Computed values

| Formula | Space group | System | Method | Remark | Result |
|---|---|---|---|---|---|
| scandium trialuminide | Pm-3m | L12 phase, under P = −2 GPa, shear on the (111) plane in the [11-2] direction, remaining stress components relaxed, shear stress and strain referred to the hydrostatic state | r2SCAN | - | relative volume change at 1.4% shear strain 0.0 %; relative volume change at 3.5% shear strain 0.1 %; relative volume change at 7% shear strain 0.3 %; relative volume change at 10.5% shear strain 0.8 %; relative volume change at 12.2% shear strain 1.1 %; relative volume change at 14% shear strain 1.5 % |
| CuI | F-43m | in tension along [110], other stresses relaxed | r2SCAN | past the first instability in r2SCAN | dilatation at 17.5% applied strain in tension 3.9 %; dilatation at 20% applied strain in tension 4.0 %; dilatation at 22.5% applied strain in tension 4.0 %; dilatation at 25% applied strain in tension 4.0 % |